First-principles data

PET-OMat-S (machine-learned potential) gives Cr5NiS8 in P-1 (remark: not the ground state) a ΔEf of -0.64 eV per atom. DFT (r2SCAN) gives SrAgAuSiTe3Se in P1 a Debye temperature (elastic) of 117.4 K. rVV10 predicts that a neutral Se antisite on the Te site (Se_Te) in HfPtSe2Te2 in P-3m1 (24 atoms per supercell) has an electronic DOS in a window of about ±0.4 eV centered on the Fermi energy of 0.218 states/eV per atom. DFT (PBEsol) gives Ca2ScO3(001) surface in Immm (9.9 Å slab) a vacuum work function of 3.27 eV. DFT (LDA) gives a neutral Zr vacancy defect (Vac_Zr) in a sheet of ordered Zr0.75Ti0.25S2 (36 atoms per supercell) a valence band maximum below the vacuum level of 6.59 eV. WC predicts that ScSb(11-20) surface in P63/mmc (10.2 Å slab) (remark: doubtful: it includes the strain energy of another functional's geometry) has a surface energy per unit area of 1.20 J/m². DFT (PBEsol) predicts that Ba2FeCu3Ga10 in Cm has a ΔEf of -0.30 eV per atom. DFT (r2SCAN) predicts that substitutional In on the W site (In_W) in WRh3 in P63/mmc (1 in every 6 substituted) has a substitution energy of 0.11 eV. MS-B86bl gives IrNi(001) surface in I41/amd (11.2 Å slab) a surface energy per unit area of 3.20 J/m². HSE12 gives the (110) surface of GeTe2 in I-42d (8.3 Å film) a computed band gap of 0.63 eV. Measurements on GeTe2 (amorphous) find an optical gap of 0.85 eV (film, as-deposited, 100 nm thick, Tauc plot). DFT (PBEsol) gives La5SnTe4 in I4/m a bulk modulus B of 59 GPa. r²SCAN+SOC gives La2Pd6Zn(10-11) surface in P-3m1 (7.6 Å slab) a surface energy per unit area of 1.30 J/m². hybrid DFT (HSE06) predicts that a neutral U antisite on the Mn site (U_Mn) in Ba2UMnO6 in Fm-3m (40 atoms per supercell) (remark: doubtful) has a computed maximum bandgap in the neighbourhood of the Fermi energy of 1.071 eV. r²SCAN+SOC gives substitutional Zn on the Cu site (Zn_Cu) in YbCuSb in P63/mmc (1 in every 8 substituted) (remark: doubtful) an electronic DOS in a window of about ±0.4 eV centered on the Fermi energy of 3.264 states/eV per atom. r²SCAN+D3(BJ)-ATM predicts that substitutional Zr on the Sr site (Zr_Sr) in SrCaGe in P31m (1 in every 9 substituted) has a substitution energy of 1.72 eV. HISS predicts that a neutral Hf antisite on the Rh site (Hf_Rh) in Hf3Rh2Al3 in P-62m (24 atoms per supercell) has an electronic DOS in a window of about ±0.4 eV centered on the Fermi energy of 0.411 states/eV per atom. MACE-MPA-0 (machine-learned potential) gives NiBiO4 in I41md (remark: without LO-TO splitting) a top zone-centre optical mode of 639 cm⁻¹. DFT (PBEsol) gives the neutral O interstitial (O_i) in MnCr2Se4 in Fd-3m (28 atoms per supercell) a total magnetic moment per cell of 44 μB and a maximum site-projected spin moment of 3.950 μB. optB88-vdW predicts that the neutral H interstitial (H_i) in PtAgF6 in R-3 (relative to the pure elements, supercell of 32 atoms) (remark: doubtful: it includes the strain energy of another functional's geometry) has an E_form of -1.39 eV. HSE12s predicts that a sheet of Hf2TaSSe5 in Cm (1 layer) has an electronic DOS in a window of about ±0.2 eV centered on the Fermi energy of 0.273 states/eV per atom. TM predicts that BeHgS2(010) surface in Pmn21 (7.6 Å slab) (remark: doubtful: it includes the strain energy of another functional's geometry) has a surface energy per unit area of 0.34 J/m². DFT (r2SCAN) gives the (110) surface of GaAl2As3 in Cmc21 (12.0 Å film) a surface energy per unit area of 0.70 J/m². HSEsol predicts that Ba substituting for Rb in RbK2Bi in Fm-3m (1 in 8) (remark: doubtful) has a total magnetic moment per cell of 1 μB. HSE06+D3(BJ) predicts that a neutral Ga vacancy defect (Vac_Ga) (site 1 of 4) in Ga4Al4TeSe7 in P3m1 (relative to the pure elements, supercell of 48 atoms) (remark: doubtful: it includes the strain energy of another functional's geometry) has an E_form of 1.86 eV.